Computed values

- cubic Cs2UBr6 in Fm-3m, #225, substitutional Gd impurity at the U site, 1 of 4 replaced: HSE06 (remark: doubtful: it includes the strain energy of another functional's geometry) substitutional energy -3.1 eV
- rhombohedral InGa3Se3S in R3m, #160, substitutional Al impurity at the Ga site (next to 1 Ga and 3 S), 1 of 12 replaced: r2SCAN+D3(BJ) substitutional energy -0.5 eV
- InAl3P4 in P-4m2, Ga substituting for Al (site 1 of 2), 1 in 12: PBEsol substitutional energy 0.4 eV
- hexagonal Zr4C2TeSe in P-6m2, #187, substitutional Ti impurity at the Zr site (site 1 of 2), 1 of 16 replaced: r2SCAN substitutional energy 0.7 eV
- chalcopyrite CdGeAs2, substitutional Fe impurity at the Cd site, 1 of 8 replaced: PET-OMat-S+D3(BJ) (machine-learned potential) substitutional energy 0.9 eV
- tetragonal CeMo2CSi2 in P4/mmm, #123, substitutional Ga impurity at the Si site, 1 of 8 replaced: r2SCAN+D3(BJ)-ATM substitutional energy 0.4 eV
- hexagonal LaPtAs in P-6m2, #187, substitutional Hf impurity at the La site, 1 of 12 replaced: vdW-DF-C09 (remark: doubtful: it includes the strain energy of another functional's geometry) substitutional energy 1.8 eV
- tetragonal HfCuSn in P4/nmm, #129, substitutional Mn impurity at the Hf site, 1 of 8 replaced: r2SCAN (remark: doubtful: it includes the strain energy of another functional's geometry) substitutional energy 1.1 eV
- cubic NiSi2 in Fm-3m, #225, substitutional Hf impurity at the Ni site, 1 of 8 replaced: PET-OMat-S (machine-learned potential) substitutional energy 2.3 eV
- WTiMo2S8 in P3m1, Cr substituting for Mo (site 1 of 2), 1 in 6: r2SCAN+D3(BJ) substitutional energy 1.2 eV
- rhombohedral CuGePSe in R3m, #160, substitutional Sb impurity at the Se site, 1 of 13 replaced: HSE06 (remark: doubtful: it includes the strain energy of another functional's geometry) substitutional energy 2.1 eV
- orthorhombic TiMo2TaSe8 in Pmm2, #25, substitutional Sb impurity at the Mo site (site 2 of 2), 1 of 8 replaced: optB88-vdW (remark: doubtful: it includes the strain energy of another functional's geometry) substitutional energy 2.8 eV
- AgP2F12, As substituting for P in a sheet, 1 in 6: PET-OMat-S (machine-learned potential) substitutional energy 2.8 eV
- hexagonal Nb in P63/mmc, #194, Ta on a lattice site (16-fold site), 1 of 36 replaced: MS1 (remark: doubtful: it includes the strain energy of another functional's geometry) substitutional energy 0.1 eV
- CaSO4 in P6422, Ta substituting for S, 1 in 6: HSE06 substitutional energy 0.1 eV
- tetragonal Zr2RuPt3Si4 in P-4m2, #115, substitutional Sc impurity at the Zr site, 1 of 8 replaced: PBEsol substitutional energy 0.0 eV